{"compound": "second transition state in the aqueous oxidation of the Si-Sb bond of SiH2(OH)-SbH2 (a cluster model of antimony-doped silicon) by HO2⁻", "system": "3 further explicit waters, etchant at 1 mol/L, multistep oxidation; at this point: Sb-O forms, Si-Sb breaks and O-O breaks", "method": "B3LYP-D4/C-PCM", "Si-Sb distance (bond to the leaving group) [Å]": 2.902, "magnitude of the imaginary frequency [cm-1]": 344}
{"compound": "second transition state in the aqueous cleavage of the Si-Sb bond of SiH2(OH)-SbH2 (a cluster model of antimony-doped silicon) by OH⁻", "system": "3 further explicit waters, etchant at 1 mol/L, associative path; at this point: Si-Sb breaks", "method": "B3LYP-D4/C-PCM", "Si-Sb distance (bond to the leaving group) [Å]": 3.159, "magnitude of the imaginary frequency [cm-1]": 42}